Simulation summary

Compound & Space group & System & Functional & D(E) averaged from about 0.2 eV below to about 0.2 eV above EF [states/eV per atom] & Average electron speed at the Fermi level [10⁵ m/s] & Spin polarization near the Fermi level [%] & Highest spin magnetic moment among all atomic sites [μ_B] \\
\hline
Fe2ZnSi & P4/mmm & +4.5% uniaxial strain along [001], other dimensions held & LDA (VWN) & 0.994 & 2.642 & -60.29 & 0.728 \\